PdNi$_2$Y$_2$ (space group Immm)
functional: r2SCAN
reflectance (450 nm): 54 %
reflectance (550 nm): 56 %
reflectance (633 nm): 55 %
reflectance (650 nm): 54 %

niobium(III) oxide (Nb$_2$O$_3$) (space group C2/c)
functional: HSE06
computed band gap: 0.0 eV

VCaCsO$_4$ (space group P2$_1$/m)
functional: r2SCAN
r2SCAN gap without the coupling: 4.41 eV

iron diarsenide (FeAs$_2$) (space group Pnnm)
functional: r2SCAN
distance to the next valence band: 0.00 eV

Ba3Ag4Al4 (space group Cmcm)
functional: r2SCAN
nearest neighbours (Ag–Al): 2.56 Å
nearest neighbours (Ba–Ag): 3.33 Å

Ni4RhPt4 (space group I4/mmm)
functional: r2SCAN
computed band gap with spin-orbit coupling: 0.00 eV

Pt$_5$Ti$_4$Sc (space group P4/mmm)
functional: r2SCAN
width of hyperbolic range: 0.00 eV
mean interband ε2 from 800 to 2500 nm: 33

VTaMgO$_6$ (space group P4$_2$nm)
functional: r²SCAN + spin-orbit coupling
valence spin splitting: 0.00 meV
conduction spin splitting: 18 meV

MgAg$_2$AsS$_4$ (space group I-4)
functional: HSE06
computed least direct gap: 1.15 eV

Nd4Bi3 (space group I-43d)
functional: r²SCAN+rVV10
elastic constant (C11): 118 GPa
elastic constant (C12): 28.9 GPa
elastic constant (C44): 24.7 GPa

LiGeBr$_3$ (space group R3c)
functional: r²SCAN+rVV10 shifted to the HSE06 gap
onset of direct absorption at 1 per μm: 3.56 eV
computed onset above band gap: 0.06 eV
onset of direct absorption at 10 per μm: 3.99 eV
direct absorption at 589 nm: 0.00 per μm
efficiency of an ideal solar cell 0.5 μm thick by direct absorption: 1.0 %

Sn$_2$Pd$_5$Sr (space group Immm)
functional: r2SCAN
resistivity times mean free path along worst axis: 25.3 ×10⁻¹⁶ Ω m²